Calculations on rock-salt VC (Fm-3m) with GFN1-xTB (tight binding) (remark: without LO-TO splitting) yield a highest Γ-point phonon frequency of 434 cm⁻¹.
Calculations on Zr₂SrBaO₆ (Pmm2) with rigid-ion Morse (force field) (remark: doubtful) yield a lowest optical phonon frequency at Γ (imaginary shown as negative) of 75.81 cm⁻¹.
Calculations on Al₃Ag (P4/mmm) with PBE yield a lowest optical phonon frequency at Γ (imaginary shown as negative) of 68.67 cm⁻¹.
Calculations on ordered Al₀.₅Ga₀.₅N (P3m1) ([1-100] axis strained uniaxially by -1%) with LDA yield an average volume per atom of 11 Å3/atom.
With r2SCAN+D3(BJ), we obtain for ordered GaTe₀.₅Se₀.₅ (P3m1) (under biaxial strain of +1.6% in the (0001) plane) an a of 3.983 Å, a lattice parameter c of 32.61 Å, a mass density of 5.131 g/cm3, an average nearest-neighbor distance ⟨d_NN⟩ of 2.506 Å, a minimum first-shell coordination distance d_min of Ga of 2.419 Å and a maximum distance from Ga to its first-shell neighbors of 2.641 Å.
With r2SCAN, we obtain for CaHgOS (P63mc) (-1.6% biaxial strain in the (0001) plane) an average volume per atom of 20 Å3/atom.
With PBE, we obtain for InAgTl₂Cl₆ (P-3m1) a ΔE_f of -1.0 eV/atom.
With PBE, we obtain for WHfSiGe (Pmmm) (remark: without LO-TO splitting) a highest Γ-point phonon frequency of 282 cm⁻¹.
Calculations on TaC (P-6m2) (on the lattice of TaN) with r2SCAN+rVV10 yield an electronic DOS in a window of about ±0.2 eV centered on the Fermi energy of 0.724 states/eV per atom and a mean Fermi velocity ⟨v_F⟩ of 4.158 10⁵ m/s.
Calculations on rock-salt ScAs with MACE-MPA-0 (machine-learned potential) yield a G_Hill of 56.04 GPa, a VRH Young's modulus of 137.3 GPa, an elastic constant C11 of 186.0 GPa, an elastic constant C12 of 31.96 GPa, an elastic constant C44 of 45.22 GPa and a Poisson's ratio ν_H in the Hill approximation of 0.225.
Calculations on Nb₂KCsO₆ (P4/mmm) with r2SCAN yield a computed direct band gap of 1.856 eV.
With PBEsol, we obtain for NaCrO₂ (R-3m) (external pressure of 10 GPa) (remark: doubtful) an electronic DOS in a window of about ±0.2 eV centered on the Fermi energy of 0.185 states/eV per atom and an electron spin polarization in an energy window around E_F of 80.42 %.